DFT results

* NiCu2Zn3 (space group P-3m1), Pt substituting for Cu (site 3 of 3), 1 in 12: r²SCAN (remark: doubtful) ΔE$_{sub}$ -0.9 eV
* Al$_{3}$Ga$_{2}$O$_{8}$ (space group C2/m, No. 12): r2SCAN+D4 (remark: doubtful: it includes the strain energy of another functional's geometry) ΔE$_{f}$ -2.7 eV atom⁻¹
* Ta4V2C3 (space group P3m1), neutral C vacancy (site 2 of 3), 36-atom cell, from the pure elements: r2SCAN+SOC defect formation energy 3.3 eV
* ordered Mg$_{0.375}$Zn$_{0.625}$S$_{0.625}$Te$_{0.375}$ (space group P3m1, No. 156), Sb dopant on a Zn site (SbZn) (site 5 of 5), 1 out of 15: r²SCAN a-axis lattice constant 4.060 angstrom, unit cell dimension c 27.26 angstrom, mean dopant–neighbour distance over the 4 closest atoms 3.001 angstrom, relative change in volume per atom 0.726 %
* VCrTlI$_{6}$ (space group P312, No. 149): HISS largest on-site spin moment 3.340 Bohr magnetons
* orthorhombic BaSi$_{2}$: evGW0@r2SCAN calculated widest gap in the density of states around E$_{F}$ 1.499 eV, calculated gap between the highest occupied and lowest unoccupied levels 1.499 eV [lab value: band gap 1.3 eV (orthorhombic, BaSi2 type, 300 K, indirect; one of two listed values)]
* K6Fe2O5 (space group Cm): LDA+U largest on-site spin moment 3.655 Bohr magnetons
* Sc$_{3}$Y$_{2}$ (space group I4/mmm, No. 139), Hf dopant on a Sc site (HfSc) (next to 8 Sc and 4 Y), 1 out of 15: GGA-PBEsol a-axis lattice constant 3.351 angstrom, unit cell dimension c 23.35 angstrom, mean dopant–neighbour distance over the 12 closest atoms 3.251 angstrom, relative change in volume per atom -0.636 %
* ordered SnS$_{1.2}$Se$_{0.8}$ (space group Cm, No. 8), In dopant on a Sn site (InSn) (next to 6 S), 1 out of 10: PET-OMat-S+D3(BJ) (machine-learned potential) ΔE$_{sub}$ 0.3 eV
* SrPdAl3 (space group I4mm), (100) surface, 8.7 Å film: r²SCAN mean nearest-neighbour distance 2.665 angstrom, film thickness (nucleus to nucleus) 6.678 angstrom, minimum nearest-neighbour distance 2.462 angstrom
* PdK$_{5}$O$_{2}$Br (space group P4/mmm, No. 123), neutral Pd on the Br site (PdBr), calculated in a cell of 36 atoms: HSE calculated widest gap in the density of states around E$_{F}$ 1.266 eV, calculated gap between the highest occupied and lowest unoccupied levels 0.000 eV, net spin magnetic moment per cell 1 Bohr magnetons, largest on-site spin moment 0.128 Bohr magnetons
* HgSn3SbAs (space group P21/m), (010) surface, 8.2 Å film: BEEF-vdW (remark: doubtful: it includes the strain energy of another functional's geometry) surface energy γ 0.3 J m-2